First-principles data

At the DD-PBE0 on HSE06 geometries level, the vacancy-vacancy pair (V_O–V_O) in monoclinic HfO2 (P21/c, no. 14) (charge +1, spin 1/2, on the O site with 4 Hf at a mean 2.20 Å and the O site with 3 Hf at a mean 2.08 Å, about C1 symmetry, nucleus: Hf with 6 O at 2.04 to 2.22 Å, 6.28 Å from the atom with the most spin) shows a local spin population from Voronoi analysis of 0.089 electrons.
At the PBEsol on HSE06 geometries level, the N-Au pair (N_Si–Au_Si) in diamond cubic Si (Fd-3m, no. 227) (charge -1, spin 1/2, about Cs symmetry, nucleus: Si with 4 Si at 2.36 to 2.37 Å, 5.9 Å from the atom with the most spin, mean of 2 alike) shows a local spin population from Voronoi analysis of 0.032 electrons.
At the r2SCAN on HSE06 geometries level, the H-vacancy pair (H_i–V_Sn) in rutile SnO2 (charge -2, spin 1/2, about C1 symmetry, nucleus: Sn with 6 O at 2.05 to 2.08 Å, 4.0 Å from the atom with the most spin) shows a local spin population from Voronoi analysis of -0.001 electrons.
At the PBEsol on HSE06 geometries level, the H-Ga pair (H_i–Ga_Si) in alpha-quartz SiO2 (charge +1, spin 1/2, about C1 symmetry, nucleus: Si with 4 O at 1.60 to 1.64 Å, 3.86 Å from the atom with the most spin) (remark: HSE06, which gave the structure, may spread the hole too far) shows a local spin population from Voronoi analysis of -0.001 electrons.
According to hybrid DFT (HSE06), O-site Se (Se_O) in B4 ZnO (charge +1, spin 1/2, about C1 symmetry, nucleus: Se with 4 Zn at 2.38 to 2.49 Å, part of the defect and with the most spin) has a local spin population from Voronoi analysis of 0.532 electrons, a spin-up minus spin-down s occupation in the atom's PAW sphere of 0.005 electrons and a PAW-sphere p spin population of the atom of 0.369 electrons.
According to PBEsol on HSE06 geometries, the vacancy-Si pair (V_N–Si_N) in β-Si3N4 (charge -3, spin 1/2, on the N site with 3 Si at a mean 1.74 Å and the N site with 3 Si at a mean 1.74 Å, about C1 symmetry, nucleus: Si with 3 N at 1.85 to 1.90 Å and 1 Si at 2.34 Å, with the most spin) has a local spin population from Voronoi analysis of 0.201 electrons.
At the hybrid DFT (HSE06) level, the vacancy-vacancy pair (V_O–V_O) in HfSiO4 (I41/amd, no. 141) (charge -3, spin 1/2, about C1 symmetry, nucleus: Hf with 6 O at 2.19 to 2.68 Å and 1 Hf at 3.06 Å, with the most spin) shows a local spin population from Voronoi analysis of 0.436 electrons, a spin-up minus spin-down s occupation in the atom's PAW sphere of 0.002 electrons, a PAW-sphere p spin population of the atom of 0.004 electrons and a d contribution to the site's PAW-sphere spin magnetisation of 0.348 electrons.
According to r2SCAN on HSE06 geometries, the H-vacancy pair (H_i–V_Si) in beta-SiC (3C polytype, charge 0, spin 3/2, about C3v symmetry, nucleus: C with 4 Si at 1.88 to 1.90 Å, 2.91 Å from the atom with the most spin, mean of 3 alike) (remark: a state with opposed spins is lower; not HSE06's ground state) has a local spin population from Voronoi analysis of 0.046 electrons.
According to hybrid DFT (HSE06), a vacancy of Ga next to a vacancy of P in zinc-blende GaP (F-43m) (charge -3, spin 1/2, about Cs symmetry, nucleus: Ga with 4 P at 2.35 to 2.37 Å, 3.95 Å from the atom with the most spin, mean of 2 alike) has a local spin population from Voronoi analysis of 0.025 electrons, a spin-up minus spin-down s occupation in the atom's PAW sphere of 0.009 electrons, a PAW-sphere p spin population of the atom of 0.010 electrons and a d contribution to the site's PAW-sphere spin magnetisation of 0.004 electrons.
At the r2SCAN on HSE06 geometries level, an O monovacancy (V_O) in HfZrO4 (Pc, no. 7) (polar orthorhombic phase, Hf and Zr in alternate (001) planes, charge +1, spin 1/2, on the O site with 1 Hf and 2 Zr at a mean 2.11 Å, about C1 symmetry, nucleus: Hf with 7 O at 2.04 to 2.27 Å, 6.48 Å from the atom with the most spin) shows a local spin population from Voronoi analysis of 0.004 electrons.
According to r2SCAN on HSE06 geometries, a C interstitial (C_i) in zinc-blende GaAs (charge 0, spin 1, about Cs symmetry, nucleus: Ga with 1 C at 1.97 Å and 3 As at 2.43 to 2.54 Å, 1.97 Å from the atom with the most spin, the higher in isotropic coupling's size of 2 such) has a local spin population from Voronoi analysis of 0.020 electrons.
According to r2SCAN on HSE06 geometries, Ga-site Cr (Cr_Ga) in InGaZnO4 (P2/m, no. 10) (Ga and Zn ordered in rows, charge 0, spin 3/2, about Cs symmetry, nucleus: In with 6 O at 2.15 to 2.21 Å, 3.63 Å from the atom with the most spin, mean of 2 alike) has a local spin population from Voronoi analysis of 0.003 electrons.